Computed values

Q: What does DFT (PBEsol) give for interstitial Pt (Ptᵢ) diffusion in CaF₂ (Fm-3m, no. 225) (path: the lowest for long-range travel, charge 0) (remark: a rival form or path lies close; not checked against measurements)?
A: The ΔP_min, lowest principal value of the transition-state elastic dipole tensor less the orientational average of the ground-state one (P > 0 for expansion) is -5.3 eV, the intermediate principal value of the saddle-point elastic dipole tensor relative to the orientation-averaged ground state (positive = expansive) is 0.7 eV and the max. principal value of the migration dipole tensor, transition state minus orientational average of the ground state (> 0 for expansion) is 2.3 eV.